When Na2Ni2PdSe4 in C2/m is calculated with r²SCAN, the hole mass (harmonic mean over directions) is 1.267 m_e, the highest zone-centre vibration of the computed cell is 309.2 cm⁻¹ and the energy of mixing from Na2Pd3Se4 and Na2Ni3Se4 in the Fmmm structure is -3.802 meV/atom.
When sodium tetraiodoaluminate (NaAlI4) in I-4, No. 82 is calculated with GGA-PBEsol (remark: doubtful), the hole mass (harmonic mean over directions) is 2.210 m_e.
We ran DFT-LDA on Al2AgCuS2Se2 in P1, No. 1 and found that its hole mass (harmonic mean over directions) is 0.498 m_e.
We ran r²SCAN on Ba4SSe3 in Cmmm, No. 65 and found that its hole mass (harmonic mean over directions) is 0.552 m_e.
When Lu4InGaN6 in P2/m is calculated with GGA-PBEsol (remark: doubtful), the hole mass (harmonic mean over directions) is 0.548 m_e.
When AlIn3O4 in Amm2 is calculated with HISS (remark: doubtful), the hole mass (harmonic mean over directions) is 0.867 m_e.
We ran HSE on Li2TiF6 in P-31m (remark: doubtful) and found that its hole mass (harmonic mean over directions) is 2.097 m_e.
We ran MVS on Na2SbInTe4 in P2/m, No. 10 and found that its hole mass (harmonic mean over directions) is 0.523 m_e.